Computed values

At the r²SCAN+rVV10 level, KNaAl2Te2S2 [C2/c] shows a theoretical bandgap energy of 2.51 eV.

According to r²SCANh, ordered LiSrSb0.75As0.25 [Pm] has a theoretical bandgap energy of 1.57 eV.

At the DFT-HSE06 level, Ag1 Al31 O48 [R3] shows a theoretical bandgap energy of 2.41 eV.

According to DFT-r2SCAN, Pt1 Ta1 W8 [P4/nmm] has a theoretical bandgap energy of 0.00 eV.

At the DFT-r2SCAN level, K1 O16 Sc3 Ta2 W2 [P2/c] shows a theoretical bandgap energy of 3.85 eV.

According to DFT-r2SCAN, As10 Fe19 [P4] has a theoretical bandgap energy of 0.00 eV.

At the DD-r²SCANH with spin-orbit coupling level, Ag5 Cd4 Cu1 Ga2 In8 Li4 S24 [P-4] shows a theoretical bandgap energy of 1.08 eV.

According to DFT-HSE06, NaY15In15AsO48 [P1] has a theoretical bandgap energy of 4.08 eV.